First-principles data

## Co2BaGeAs (space group #107)
DFT-r2SCAN results
electronic DOS at the Fermi energy: 0.50 per eV per atom

## In3Pt2 (space group #164)
DFT-r2SCAN results
electronic DOS at the Fermi energy: 0.20 per eV per atom